- C_Si near the interface of SiO2 on polar 4H-SiC faces, structure model 3, 1.7 Å into the amorphous SiO2 from interface 1, the Si face, (0001), of 4H-SiC against SiO2, at a site bonded to 4 O: TASK (remark: one site in one model; shallow levels aren't counted) stable charge state in the p-type limit (EF at the top of the 4H-SiC valence band) 0.00 e, q at EF = E_CBM (4H-SiC) -2 e